formula	space group	method	field gradient Vzz (Sr) [×10²¹ V/m²]	field gradient's asymmetry (Sr)	quadrupole coupling size (Sr) [MHz]	highest NQR line (Sr) [MHz]	field gradient Vzz (Ca) [×10²¹ V/m²]	field gradient's asymmetry (Ca)
CuCaSrO3	#12	r2SCAN+U	-2.35	0.38	17.3	2.85	-0.77	0.41